Calculated properties

According to RPBE//rev-vdW-DF2, the formation of Ru(s) and 2 Cl₂(g) from RuCl₄(g) (remark: this method missed its lab check, putting depositions too far uphill) has a reaction energy without zero-point or thermal corrections of 1.89 eV, a reaction free energy ΔG(T = 200 °C, p$_{i}$ = 1 bar for each gas) of 1.38 eV, a reaction free energy ΔG(T = 300 °C, p$_{i}$ = 1 bar for each gas) of 1.28 eV and a reaction free energy ΔG(T = 400 °C, p$_{i}$ = 1 bar for each gas) of 1.18 eV.
According to RPBE//rev-vdW-DF2, the reaction MoO2Br2(g) + 1/2 chd(g) → Mo(s) + 1/3 C6H6(g) + CO2(g) + 2 HBr(g) (chd: 1,3-cyclohexadiene) (remark: this method missed its lab check, putting depositions too far uphill) has a reaction energy without zero-point or thermal corrections of 1.60 eV, a reaction free energy ΔG(T = 200 °C, p$_{i}$ = 1 bar for each gas) of 0.33 eV, a reaction free energy ΔG(T = 300 °C, p$_{i}$ = 1 bar for each gas) of 0.10 eV and a reaction free energy ΔG(T = 400 °C, p$_{i}$ = 1 bar for each gas) of -0.13 eV.
According to RPBE//rev-vdW-DF2, the process IrH(CO)$_{4}$(gas) + 9/2 O$_{3}$(gas) → Ir(solid) + 4 CO$_{2}$(gas) + 9/2 O$_{2}$(gas) + 1/2 H$_{2}$O(gas) (remark: this method missed its lab check, putting depositions too far uphill) has a reaction energy without zero-point or thermal corrections of -17.49 eV, a reaction free energy ΔG(T = 200 °C, p$_{i}$ = 1 bar for each gas) of -19.27 eV, a reaction free energy ΔG(T = 300 °C, p$_{i}$ = 1 bar for each gas) of -19.68 eV and a reaction free energy ΔG(T = 400 °C, p$_{i}$ = 1 bar for each gas) of -20.08 eV.
According to rev-vdW-DF2, the reaction Rh(hfac)(CO)2(g) + 3 HCOOH(g) → Rh(s) + 10 CO(g) + 1/2 H2(g) + 6 HF(g) (hfac: hexafluoroacetylacetonate) (remark: this method missed its lab check, putting depositions too far uphill) has a reaction energy without zero-point or thermal corrections of 7.52 eV, a reaction free energy ΔG(T = 200 °C, p$_{i}$ = 1 bar for each gas) of -2.49 eV, a reaction free energy ΔG(T = 300 °C, p$_{i}$ = 1 bar for each gas) of -4.37 eV and a reaction free energy ΔG(T = 400 °C, p$_{i}$ = 1 bar for each gas) of -6.24 eV.
According to rev-vdW-DF2, the reaction MoF6(g) + 7/2 SiH4(g) → MoSi2(s) + 3/2 SiF4(g) + 7 H2(g) (remark: this method missed its lab check, putting depositions too far uphill) has a reaction energy without zero-point or thermal corrections of -8.10 eV, a reaction free energy ΔG(T = 200 °C, p$_{i}$ = 1 bar for each gas) of -10.16 eV, a reaction free energy ΔG(T = 300 °C, p$_{i}$ = 1 bar for each gas) of -10.55 eV and a reaction free energy ΔG(T = 400 °C, p$_{i}$ = 1 bar for each gas) of -10.95 eV.
According to rev-vdW-DF2, the reaction 1/2 [Al(N(CH3)2)3]2(g) + RuO4(g) + 11/2 H2(g) → RuAl(s) + 3 HN(CH3)2(g) + 4 H2O(g) (remark: this method missed its lab check, putting depositions too far uphill) has a reaction energy without zero-point or thermal corrections of -6.01 eV, a reaction free energy ΔG(T = 200 °C, p$_{i}$ = 1 bar for each gas) of -5.92 eV, a reaction free energy ΔG(T = 300 °C, p$_{i}$ = 1 bar for each gas) of -6.10 eV and a reaction free energy ΔG(T = 400 °C, p$_{i}$ = 1 bar for each gas) of -6.25 eV.
At the RPBE//rev-vdW-DF2 level, the reaction Ni(dmap)2(g) → Ni(s) + 2 CH3N(CH3)CH2C(CH3)O(g) + H2(g) (dmap: 1-dimethylamino-2-propoxide) (remark: this method missed its lab check, putting depositions too far uphill) shows a reaction energy without zero-point or thermal corrections of 0.17 eV, a reaction free energy ΔG(T = 200 °C, p$_{i}$ = 1 bar for each gas) of -2.07 eV, a reaction free energy ΔG(T = 300 °C, p$_{i}$ = 1 bar for each gas) of -2.47 eV and a reaction free energy ΔG(T = 400 °C, p$_{i}$ = 1 bar for each gas) of -2.86 eV.
According to r2SCAN+rVV10//rev-vdW-DF2, the reaction 5 MoF6(g) + 13 SiH3CH3(g) → Mo5Si3(s) + 10 SiF3CH3(g) + 39/2 H2(g) + 3 CH3(g) (remark: this method missed its lab check, putting depositions too far uphill) has a reaction energy without zero-point or thermal corrections of -33.64 eV, a reaction free energy ΔG(T = 200 °C, p$_{i}$ = 1 bar for each gas) of -42.09 eV, a reaction free energy ΔG(T = 300 °C, p$_{i}$ = 1 bar for each gas) of -43.67 eV and a reaction free energy ΔG(T = 400 °C, p$_{i}$ = 1 bar for each gas) of -45.29 eV.
At the r2SCAN+rVV10//rev-vdW-DF2 level, the reaction Ni(iPr-amd)2(g) + 2 SiH4(g) → NiSi2(s) + 2 CH3CH(CH3)NCCH2(g) + 2 CH3CN(g) + C2H2(g) + 8 H2(g) (iPr-amd: N,N'-diisopropylacetamidinate) (remark: this method missed its lab check, putting depositions too far uphill) shows a reaction energy without zero-point or thermal corrections of 8.09 eV, a reaction free energy ΔG(T = 200 °C, p$_{i}$ = 1 bar for each gas) of -0.20 eV, a reaction free energy ΔG(T = 300 °C, p$_{i}$ = 1 bar for each gas) of -1.63 eV and a reaction free energy ΔG(T = 400 °C, p$_{i}$ = 1 bar for each gas) of -3.08 eV.
According to optB88-vdW//rev-vdW-DF2, the reaction TiF4(g) + 4 SiH4(g) → TiSi2(s) + 2 SiF2(g) + 8 H2(g) (remark: this method missed its lab check, putting depositions too far uphill) has a reaction energy without zero-point or thermal corrections of 1.90 eV, a reaction free energy ΔG(T = 200 °C, p$_{i}$ = 1 bar for each gas) of -1.14 eV, a reaction free energy ΔG(T = 300 °C, p$_{i}$ = 1 bar for each gas) of -1.71 eV and a reaction free energy ΔG(T = 400 °C, p$_{i}$ = 1 bar for each gas) of -2.30 eV.
At the r2SCAN+rVV10//rev-vdW-DF2 level, the reaction 3 RhCp(CO)2(g) + 8 SiH3Cl(g) → Rh3Si4(s) + 3 CpH(g) + 4 SiCl2(g) + 6 CO(g) + 21/2 H2(g) (remark: this method missed its lab check, putting depositions too far uphill) shows a reaction energy without zero-point or thermal corrections of 5.16 eV, a reaction free energy ΔG(T = 200 °C, p$_{i}$ = 1 bar for each gas) of -2.97 eV, a reaction free energy ΔG(T = 300 °C, p$_{i}$ = 1 bar for each gas) of -4.51 eV and a reaction free energy ΔG(T = 400 °C, p$_{i}$ = 1 bar for each gas) of -6.06 eV.